{"compound": "Co2B(101) surface", "space_group": "I4/mcm", "system": "6.4 Å slab", "method": "DFT-PBE", "remark": "doubtful: it includes the strain energy of another functional's geometry", "surface energy [J/m^2]": 2.90}
{"compound": "NiAs-type PtSn", "space_group": "P63/mmc", "system": "(10-10) surface, 14.3 Å film", "method": "DFT-PBEsol", "surface energy [J/m^2]": 1.10}
{"compound": "Na3Bi", "space_group": "Fm-3m", "system": "(110) surface, 5.4 Å film", "method": "DFT-PBE", "remark": "doubtful: it includes the strain energy of another functional's geometry", "surface energy [J/m^2]": 0.30}
{"compound": "TiMoN2(11-20) surface", "space_group": "P-6m2", "system": "5.7 Å slab", "method": "DFT-PBE", "surface energy [J/m^2]": 2.58}
{"compound": "CoNiAs2", "space_group": "Pnnm", "system": "(010) surface, 12.5 Å film", "method": "DFT-PBEsol", "surface energy [J/m^2]": 1.20}
{"compound": "TiAl(100) surface", "space_group": "P4/nmm", "system": "9.8 Å slab", "method": "vdW-DF-cx", "remark": "doubtful: it includes the strain energy of another functional's geometry", "surface energy [J/m^2]": 2.00}
{"compound": "NbMoCr2N2(110) surface", "space_group": "P4mm", "system": "6.4 Å slab", "method": "PET-OMat-S (machine-learned potential)", "surface energy [J/m^2]": 1.69}
{"compound": "IrPd(11-20) surface", "space_group": "R-3m", "system": "9.5 Å slab", "method": "DFT (LDA)", "remark": "doubtful: it includes the strain energy of another functional's geometry", "surface energy [J/m^2]": 2.85}